Computed values

We ran PBEsol ΔSCF on r2SCAN+rVV10 geometries on an S atom (in C2H5S; bonded to C, and to 3 Mo of the surface) of reacted EtSH (split into C2H5S (on Mo) and H (on Mo)) on Mo(110), with half a layer of O in threefold hollows (2×1) (coverage 0.89 per nm²) (remark: not checked against measurements; other products may be lower) and found that its core-level S 2p3/2 binding-energy shift (relative to S bonded to H and C in gaseous EtSH, after adding the adsorbate-free surface's work function) is -1.67 eV.

We ran PBEsol ΔSCF on r2SCAN+rVV10 geometries on an S atom (bonded to H and C, and to Al of the surface) of intact adsorbed MeSH on amorphous Al2O3 with 7.2 OH per nm² (coverage 0.90 per nm²) (remark: not checked against measurements; one small patch, and a learned potential made the glass; the surface is metastable, as it has a lower form) and found that its core-level S 2p3/2 binding-energy shift (relative to S bonded to H and C in gaseous MeSH) is 0.06 eV.

When an S atom (bonded to 4 F, and to 2 Si of the surface) of intact adsorbed SF4 on adsorbate-free Si(100) with buckled Si-Si dimers in a p(2×2) arrangement (adsorption density 0.85 nm⁻²) is calculated with HSE06 ΔSCF on r2SCAN+rVV10 geometries (remark: not checked against measurements; at best metastable, as a reacted form is lower; less sure, as electrons probably drifted into a level that the hole pulls down), the S 2p3/2 binding energy shift relative to S bonded to 4 F in gas-phase SF4 is -5.29 eV.